Calculated properties

Formula	Case	Theory	Remark	Mean O–host bond distance with O in the 2nd atomic layer [Å]	Mean length of the O atom's bonds to the host (in the fourth atomic layer) [Å]	Average bond length between an O atom in the sixth atomic layer and its host neighbors [Å]
H-covered 2×2 GaN(0001) with adsorbed N adatoms	neutral O atom on N's site, lateral cell area of 1.05 nm²	r2SCAN+rVV10	the polar slab has an unscreened field	2.00	2.01	2.02